[binary-encounter-Bethe (BEB) theory on Hartree-Fock orbitals with an ωB97M-V threshold] gaseous SnCl2I, name: dichloroiodotin (remark: not checked against measurements): electron-impact ionization rate coefficient (Maxwellian electrons, kT = 2 eV) = 4.5e-16 m³/s, electron-impact ionization rate coefficient (Maxwellian electrons, kT = 3 eV) = 3.7e-15 m³/s, electron-impact ionization rate coefficient (Maxwellian electrons, kT = 5 eV) = 2.4e-14 m³/s, electron-impact ionization rate coefficient (Maxwellian electrons, kT = 10 eV) = 1.2e-13 m³/s
[binary-encounter-Bethe (BEB) theory on Hartree-Fock orbitals with an ωB97M-V threshold] gaseous IrCp(PH3), name: (cyclopentadienyl)(phosphine)iridium (remark: not checked against measurements; Hartree-Fock's electronic state may differ from DFT's): electron-impact ionization rate coefficient (Maxwellian electrons, kT = 2 eV) = 1.7e-15 m³/s, electron-impact ionization rate coefficient (Maxwellian electrons, kT = 3 eV) = 8.8e-15 m³/s, electron-impact ionization rate coefficient (Maxwellian electrons, kT = 5 eV) = 4.2e-14 m³/s, electron-impact ionization rate coefficient (Maxwellian electrons, kT = 10 eV) = 1.8e-13 m³/s